Ga3N2P (P3m1), +1.2% biaxial strain in the (0001) plane; DFT (r2SCAN); lattice parameter along the a axis: 3.440 angstrom; c lattice constant: 16.79 angstrom; ρ$_{calc}$: 5.174 g/cc; average distance from each atom to its closest neighbor: 2.030 angstrom; shortest N–X distance (X in the first shell): 1.947 angstrom; first-shell N bond distance (max.): 2.069 angstrom
Ni2Pt2GeSi3 (Pm), -0.8% uniaxial strain along [010]; RPBE (remark: doubtful: the k-mesh, or the interpolation on it, may be too coarse); mean density of states in a window of roughly ±0.2 eV centred on E$_{F}$: 0.306 states/eV per atom
Mo$_{2}$W$_{2}$Se$_{7}$Te (P3m1, No. 156), -3% isotropic strain within the (0001) plane; GFN1-xTB (tight binding); calculated minimum direct band gap: 1.025 eV
InMoTa$_{2}$ (Fm$\bar{3}$m, No. 225); PET-OMat-S (machine-learned potential); cell volume per atom: 18.2 Å³/atom
SbAlP$_{2}$ (R3m, No. 160); PET-OMAD-S (machine-learned potential); cell volume per atom: 25.2 Å³/atom
AlScN$_{2}$ (Pmmn, No. 59); DFT (PBE) (remark: doubtful: it includes the strain energy of another functional's geometry); enthalpy of formation: -1.49 eV atom⁻¹
C15 Al$_{2}$Ca (Fd$\bar{3}$m, No. 227), P = 2 GPa; DFT (PBEsol); mean density of states in a window of roughly ±0.2 eV centred on E$_{F}$: 0.448 states/eV per atom; melting point: 1595 K; vs experimental value: Al2Ca (C15, Fd-3m) at ambient pressure: melting point = 1079 °C
LaCuNCl (R3m), at 6 GPa; DFT (PBE) (remark: without LO-TO splitting); highest-frequency Γ mode without LO–TO splitting: 678 1/cm
TaNbCN (P3m1); revPBE; mean density of states in a window of roughly ±0.2 eV centred on E$_{F}$: 0.645 states/eV per atom; average electron speed at the Fermi level: 3.607 10⁵ m/s
NaMoSO (R3m), -1% biaxial strain in the (0001) plane; r2SCAN+D3(BJ)-ATM; mean density of states in a window of roughly ±0.2 eV centred on E$_{F}$: 0.375 states/eV per atom; average electron speed at the Fermi level: 4.745 10⁵ m/s; energy difference ΔE with respect to the unstrained lattice: 2.007 meV atom⁻¹; mean in-plane normal stress in the tension-positive convention: -2.328 GPa
Sr$_{2}$TlAsCl$_{2}$ (P$\bar{6}$m2, No. 187); DFT (PBEsol); cell volume per atom: 31.1 Å³/atom
SnHfO$_{4}$ (Cmmm, No. 65), +1% isotropic strain within the (001) plane; DFT (PBE); energy difference ΔE with respect to the unstrained lattice: 2.406 meV atom⁻¹; mean in-plane normal stress in the tension-positive convention: 2.998 GPa
SnHfS$_{4}$ (P$\bar{4}$m2, No. 115); DFT (PBEsol) (remark: doubtful); mean density of states in a window of roughly ±0.2 eV centred on E$_{F}$: 0.104 states/eV per atom
ZrHfO$_{4}$ (Cmmm, No. 65), P = 12 GPa; SevenNet-0+D3(BJ) (machine-learned potential); cell volume per atom: 12.2 Å³/atom
GaIn$_{3}$ (Cmmm, No. 65), -4.5% isotropic strain within the (100) plane; DFT (PBEsol); mean density of states in a window of roughly ±0.2 eV centred on E$_{F}$: 0.446 states/eV per atom; average electron speed at the Fermi level: 11.10 10⁵ m/s; mean in-plane normal stress in the tension-positive convention: -1.823 GPa
AlGaPSb (P3m1, No. 156), +1% isotropic strain within the (0001) plane; PET-OMAD-S (machine-learned potential); energy difference ΔE with respect to the unstrained lattice: 1.818 meV atom⁻¹; mean in-plane normal stress in the tension-positive convention: 1.175 GPa
ZrZnK$_{2}$O$_{4}$ (F$\bar{4}$3m, No. 216), P = 6 GPa; DFT (PBEsol); cell volume per atom: 20.3 Å³/atom
NiPtFeMn (Pmmm, No. 47), +3% isotropic strain within the (010) plane; WC (remark: not the ground state); magnetic moment per atom: 1.38 μB/atom
Al$_{3}$GaIn$_{2}$S$_{9}$, ultrathin sheet, constrained to the In$_{2}$GaSb$_{3}$S$_{9}$ lattice; DFT (PBEsol); average distance from each atom to its closest neighbor: 2.368 angstrom; thickness excluding van der Waals radii: 5.827 angstrom; average Al-site bond length (6 nearest neighbors): 2.571 angstrom
MnCoNi (P3m1), -1.5% biaxial strain in the (0001) plane; MACE-MPA-0 (machine-learned potential); cell volume per atom: 10.7 Å³/atom
Li$_{2}$K$_{2}$TeSe$_{3}$ (P3m1, No. 156), P = 0.5 GPa; DFT (PBE) (remark: doubtful); harmonic mean of the directional hole effective masses: 1.163 m_e
Nb$_{2}$Zr$_{2}$SrBa$_{2}$O$_{12}$ (R$\bar{3}$m, No. 166); LAK (remark: doubtful: it includes the strain energy of another functional's geometry); enthalpy of formation: -3.32 eV atom⁻¹
In$_{4}$PBi$_{3}$ (Amm2, No. 38), +0.5% uniaxial deformation along [010]; MACE-MPA-0 (machine-learned potential); energy difference ΔE with respect to the unstrained lattice: 0.053 meV atom⁻¹; stress along the uniaxial loading direction (positive for tension): 0.121 GPa
NbTe$_{2}$, ultrathin sheet; DFT (PBEsol); mean density of states in a window of roughly ±0.2 eV centred on E$_{F}$: 0.746 states/eV per atom